Within r2SCAN+rVV10, Sn₂SF₂ in C2/m, monoclinic is found to have a nearest neighbours (Sn–F) of 2.11 Å and a nearest neighbours (Sn–S) of 2.60 Å.

Within DFT (r2SCAN), La₂Ni₆Al in P3̄m1, trigonal is found to have a nearest neighbours (Ni–Al) of 2.45 Å and a nearest neighbours (La–Ni) of 2.76 Å.

K2BaNpSe4 in P2/m was studied in r2SCAN+rVV10, where its magnetisation equals 0.13 T.

Within DFT (r2SCAN), Zr₂Tc in Cmcm, orthorhombic is found to have an absorption of a small sphere in water (400 to 700 nm) of 9.9 μm²/μm³ and an absorption of a small sphere in water (700 to 1350 nm) of 5.2 μm²/μm³.